Calculated properties

(2×1)-reconstructed Si(100) surface with each dimer capped by one OH and one H and all OH on the same side of the row, band of the bend of OH bonded to Hf and Si (one mode per cell) at the reacting site after the step O-H* + HfCl4 → O-HfCl3* + HCl, 1.2 nm² cell; rev-vdW-DF2 (remark: not checked against measurements; the product may have lower forms); surface-normal component of the infrared intensity per cell 61 km/mol